[GGA-PBE] Pt4Se3STe4, 2D slab (remark: doubtful: it includes the strain energy of another functional's geometry): energy of mixing from PtSeTe and PtSTe as such sheets = -1.427 meV/atom